Crystal; Space group; Theory; v_L (polycrystal) [km/s]; v_t (polycrystal) [km/s]; Elastic Debye temperature [K]
NdLuSc2O6; Pmc21; r²SCAN, from the elastic constants; 6.56; 3.56; 509